Computed values

- alpha-PbF2(010) surface, 9.6 Å film: HSE06@PBE computed smallest direct gap 5.572 eV; vs experimental value: bulk PbF2 (CaF2 type, Fm-3m): band gap 5.0 eV (approximate)
- PbSrNb2O6(100) surface (I-42m, No. 121), 8.6 Å film: r2SCAN density of states within about 0.2 eV of the Fermi level 0.248 states/eV per atom
- Te8Se(100) surface (C2, No. 5), 7.4 Å film: LDA (remark: doubtful: it includes the strain energy of another functional's geometry) surface energy 0.3 J/m2
- ZrVC2 (R-3m, No. 166), Ta atom occupying a vanadium lattice site, 1 in 7: r2SCAN lattice constant a 3.156 Å, lattice constant c 15.44 Å, mean distance from the doped site to its 6 nearest neighbours 2.197 Å, change in volume per atom 1.723 %
- PtNiSi2(010) surface (Pmc2_1, No. 26), 11.7 Å film: SevenNet-l3i5 (machine-learned potential) surface energy 1.8 J/m2
- WHf3O8 (C222, No. 21): r2SCAN (remark: doubtful: it includes the strain energy of another functional's geometry) formation energy -3.3 eV/atom
- β-tin Si (I41/amd), (001) surface, 10.5 Å film: PBEsol surface energy 1.0 J/m2; vs experimental value: Si (Fd-3m): surface energy 1.23 J/m² ({111} implied)
- PtNiGeSi(010) surface (P2_1/m, No. 11), 3.6 Å film: PBEsol work function 4.6 eV
- Ga2AlN3 (Cm, No. 8): PBE lattice constant a 11.73 Å, lattice constant b 3.188 Å, lattice constant c 7.565 Å, β of the conventional cell 105.1 °
- ordered NiGe0.5Si0.5(100) surface (Pmn2_1, No. 31), 5.0 Å film: PBEsol mean distance to the nearest neighbour 2.267 Å, distance between the film's outermost nuclei 3.342 Å, shortest distance between two atoms 2.228 Å
- Mg2CdCu3O6 (Cm, No. 8): PBE density 4.912 g/cm³, mean distance to the nearest neighbour 1.990 Å, lattice constant a 11.76 Å, lattice constant b 3.397 Å, lattice constant c 7.930 Å, β of the conventional cell 107.3 °
- beta-Ge3N4 (P63/m): SevenNet-0 (machine-learned potential) volume 13 Å³/atom
- Pt3Se4Te2 (P3m1, No. 156), two-dimensional (2D) nanosheet, 1 layer: rev-vdW-DF2 formation energy -0.3 eV/atom
- HfTaSe4 (P2/m, No. 10), two-dimensional (2D) nanosheet, 2 layers: PBE+D3(BJ) cleavage energy 0.6 J/m2
- Mg4HfN4 (P-43m, No. 215): r2SCAN+rVV10 computed widest gap near the Fermi level 2.935 eV, computed gap between filled and empty levels 2.935 eV
- Hf5NbC6 (C2/m), (010) surface, 4.9 Å film: PW91 work function 3.1 eV